DFT results

With G0W0@r2SCAN, with spin-orbit coupling where it matters, at 300 K, we obtain for monoclinic Mg2Cd2Te3Se (C2) a valence-band density of states mass from G₀W₀ of 0.73 m_0.

Calculations on rhombohedral CdInAsS (R3m) with G0W0@r2SCAN, with spin-orbit coupling where it matters, at 300 K yield a valence-band density of states mass from G₀W₀ of 0.35 m_0.